DFT-r2SCAN gives Ta substitution for Si at the Σ11 (113)[1-10] symmetric tilt GB in fluorite NiSi2 (preferred segregation site, areal solute density 1/0.72 nm⁻²) a shortest Ta-Si distance from the solute of 2.47 Å, a shortest Ta-Ni distance from the solute of 2.52 Å, a Bader charge of the Ta solute of 1.31 e and a Voronoi volume of the Ta solute of 15.3 Å³.